Simulation summary

With a photodiode's simulation (drift-diffusion, with HSE06's gap and AMSET on r2SCAN's bands), we obtain for CdSiO3 (cadmium metasilicate) (space group I41/a, #88) (wavelength: 248, thickness: 2000, diameter: 80, bias: 5, gap: HSE06, bands: semilocal) a photodiode bandwidth of 0.81 GHz, a quantum efficiency at 248 nm of 71 %, a bandwidth-efficiency product of 0.57 GHz and a saturation current density of 279.0 A/cm².

With a photodiode's simulation (drift-diffusion, with HSE06's gap and carriers and r2SCAN's spectrum), we obtain for In3Al2BiSb4 (space group R3m) (wavelength: 980, thickness: 1000, diameter: 20, bias: 1, gap: HSE06, bands: hse06) a photodiode bandwidth of 44.62 GHz, a quantum efficiency at 980 nm of 94 %, a bandwidth-efficiency product of 41.74 GHz and a saturation current density of 3675.4 A/cm².

Calculations on MoO3 (molybdenum(VI) oxide) (space group P2/c, #13) (wavelength: 355, thickness: 2000, diameter: 50, bias: 3, gap: HSE06, bands: semilocal) with a photodiode's simulation (drift-diffusion, with HSE06's gap and AMSET on r2SCAN's bands) yield a photodiode bandwidth of 0.43 GHz, a quantum efficiency at 355 nm of 80 %, a bandwidth-efficiency product of 0.35 GHz and a saturation current density of 436.9 A/cm².

With a photodiode's simulation (drift-diffusion, with HSE06's gap and AMSET on r2SCAN's bands), we obtain for spinel cadmium aluminate (wavelength: 213, thickness: 1000, diameter: 30, bias: 2, gap: HSE06, bands: semilocal) a photodiode bandwidth of 29.93 GHz, a quantum efficiency at 213 nm of 100 %, a bandwidth-efficiency product of 29.93 GHz and a saturation current density of 3543.6 A/cm².

With a photodiode's simulation (drift-diffusion, with HSE06's gap and carriers and r2SCAN's spectrum), we obtain for ZnAs2 (zinc diarsenide) (space group P21/c, #14) (wavelength: 850, thickness: 600, diameter: 5, bias: 1.2, gap: HSE06, bands: hse06) a photodiode bandwidth of 66.42 GHz, a quantum efficiency at 850 nm of 88 %, a bandwidth-efficiency product of 58.72 GHz and a saturation current density of 23562.3 A/cm².

Calculations on Ba1 Ge2 N5 P1 (space group P212121, #19) (wavelength: 248, thickness: 2000, diameter: 50, bias: 3, gap: HSE06, bands: semilocal) with a photodiode's simulation (drift-diffusion, with HSE06's gap and AMSET on r2SCAN's bands) yield a photodiode bandwidth of 5.19 GHz, a quantum efficiency at 248 nm of 100 %, a bandwidth-efficiency product of 5.19 GHz and a saturation current density of 497.2 A/cm².

With a photodiode's simulation (drift-diffusion, with HSE06's gap and AMSET on r2SCAN's bands), we obtain for As12 Ge5 Si1 Zn6 (space group C2, #5) a photodiode bandwidth of 151.15 GHz, a bandwidth-efficiency product of 143.40 GHz, a saturation current density of 28272.7 A/cm² and a quantum efficiency at 630 nm of 95 %.

Calculations on Ga2 O5 Pb1 (space group P21/c, #14) (wavelength: 355, thickness: 2000, diameter: 80, bias: 5, gap: HSE06, bands: semilocal) with a photodiode's simulation (drift-diffusion, with HSE06's gap and AMSET on r2SCAN's bands) yield a photodiode bandwidth of 7.05 GHz, a quantum efficiency at 355 nm of 100 %, a bandwidth-efficiency product of 7.05 GHz and a saturation current density of 648.3 A/cm².

Calculations on ordered Mg0.5Zn0.5O (space group I41/amd, #141) (wavelength: 193, thickness: 1200, diameter: 40, bias: 3, gap: HSE06, bands: semilocal) with a photodiode's simulation (drift-diffusion, with HSE06's gap and AMSET on r2SCAN's bands) yield a photodiode bandwidth of 16.09 GHz, a quantum efficiency at 193 nm of 100 %, a bandwidth-efficiency product of 16.09 GHz and a saturation current density of 2536.5 A/cm².

With a photodiode's simulation (drift-diffusion from r2SCAN+rVV10 and HSE06, with an input set by hand), we obtain for ordered Sn0.5Ge0.5Se0.5S0.5 (space group P21/m, #11) (wavelength: 670, thickness: 2500, diameter: 30, bias: 5, gap: HSE06, bands: semilocal, shift: 0.36) (remark: with an input set by hand) a photodiode bandwidth of 5.27 GHz, a quantum efficiency at 670 nm of 75 %, a bandwidth-efficiency product of 3.94 GHz and a saturation current density of 1739.6 A/cm².

With a photodiode's simulation (drift-diffusion, with HSE06's gap and AMSET on r2SCAN's bands), we obtain for ordered Hg0.5Zn0.5Se (space group Pna21, #33) (wavelength: 670, thickness: 2500, diameter: 30, bias: 5, gap: HSE06, bands: semilocal) a photodiode bandwidth of 17.75 GHz, a quantum efficiency at 670 nm of 100 %, a bandwidth-efficiency product of 17.75 GHz and a saturation current density of 1568.7 A/cm².

Calculations on Al1 As4 Ga1 Hg1 Si1 (space group I-4, #82) (wavelength: 940, thickness: 600, diameter: 5, bias: 1.2, gap: HSE06, bands: hse06) with a photodiode's simulation (drift-diffusion, with HSE06's gap and carriers and r2SCAN's spectrum) yield a photodiode bandwidth of 70.27 GHz, a quantum efficiency at 940 nm of 65 %, a bandwidth-efficiency product of 45.82 GHz and a saturation current density of 28819.8 A/cm².

Calculations on TlInAl2As4 (space group I-4) (wavelength: 630, thickness: 600, diameter: 10, bias: 0.5, gap: HSE06, bands: semilocal) with a photodiode's simulation (drift-diffusion, with HSE06's gap and AMSET on r2SCAN's bands) yield a photodiode bandwidth of 62.42 GHz, a quantum efficiency at 630 nm of 98 %, a bandwidth-efficiency product of 60.99 GHz and a saturation current density of 8766.1 A/cm².

With a photodiode's simulation (drift-diffusion, with HSE06's gap and carriers and r2SCAN's spectrum), we obtain for As2 Ba1 Cd1 Zn1 (space group Pnma, #62) (wavelength: 940, thickness: 600, diameter: 5, bias: 1.2, gap: HSE06, bands: hse06) a photodiode bandwidth of 14.58 GHz, a quantum efficiency at 940 nm of 94 %, a bandwidth-efficiency product of 13.67 GHz and a saturation current density of 5905.7 A/cm².

Calculations on Zr3O3N2 (space group Cmcm) with a photodiode's simulation (drift-diffusion, with HSE06's gap and AMSET on r2SCAN's bands) yield a photodiode bandwidth of 4.05 GHz, a bandwidth-efficiency product of 4.05 GHz, a saturation current density of 451.2 A/cm² and a quantum efficiency at 248 nm of 100 %.

With a photodiode's simulation (drift-diffusion, with HSE06's gap and AMSET on r2SCAN's bands), we obtain for ordered Hg0.125Zn0.875Te (space group F-43m, #216) (wavelength: 670, thickness: 2500, diameter: 30, bias: 5, gap: HSE06, bands: semilocal) a photodiode bandwidth of 15.22 GHz, a quantum efficiency at 670 nm of 100 %, a bandwidth-efficiency product of 15.22 GHz and a saturation current density of 1466.0 A/cm².